DFT results

crystal, symmetry, method, calculated band gap E_g [eV]
AuBrCl, P2_1/m, PBEsol, 0.00